{"formula": "Na2SiO3", "sg": "Cmc21", "xc": "an optimally tuned hybrid", "theoretical band gap [eV]": 8.02}
{"formula": "Cs1 Pa2 Rb1 S6", "sg": "Fm3̄m", "xc": "HSE06", "theoretical band gap [eV]": 2.11}
{"formula": "Cu3 Ga4 La1 O12", "sg": "Im3̄", "xc": "r2SCAN", "theoretical band gap [eV]": 1.61}
{"formula": "Cu₂ZnSiS₄ (copper zinc silicon sulfide)", "sg": "Pmn2₁", "xc": "DD-r2SCANH with spin-orbit coupling", "theoretical band gap [eV]": 2.90, "experiment": "band gap 3.25 eV (orthorhombic, wurtzite-derived)"}
{"formula": "B2 Hf1 O5", "sg": "P4/nbm", "xc": "r2SCAN", "theoretical band gap [eV]": 5.48}
{"formula": "Mn2 Na1 O6 Sb1", "sg": "C2/m", "xc": "HSE06", "theoretical band gap [eV]": 2.38}
{"formula": "Al1 Hf5 Te2", "sg": "I4/mcm", "xc": "r2SCAN+rVV10", "theoretical band gap [eV]": 0.00}
{"formula": "Cs2 Pd1 S2", "sg": "Immm", "xc": "HSE06", "theoretical band gap [eV]": 2.19}
{"formula": "Ca1 Rb1 Sb1", "sg": "P4/nmm", "xc": "HSE06", "theoretical band gap [eV]": 2.24}
{"formula": "K3BeH5", "sg": "P63mc", "xc": "DD-RSH-CAM", "theoretical band gap [eV]": 6.43}
{"formula": "Dy₂S₃ (dysprosium(III) sulfide)", "sg": "R3̄c", "xc": "HSE06", "remark": "4f levels left out", "theoretical band gap [eV]": 3.34, "experiment": "Dy2S3 (Th3P4 type, I-43d): optical gap 3.0 eV (approximate absorption edge, composition near Dy2S3)"}
{"formula": "Ge1 K2 P2", "sg": "Ibam", "xc": "HSEsol", "theoretical band gap [eV]": 1.85}